According to HSE06 on r2SCAN geometries, a Ga atom (bonded to 4 O at 1.84 to 1.87 Å) in InGaZnO4 (amorphous, quench rate = 3 K/ps) (non-defective cell, melt-quench realization 4) (remark: such values missed their lab check; a learned potential made the glass) has a quadrupole coupling C_Q of ⁷¹Ga of 17.2 MHz.